Computed values

| compound | space group | functional | V/N [Å³ per atom] |
|---|---|---|---|
| LaIn3Bi2 | C2/c | r²SCAN+rVV10 | 29 |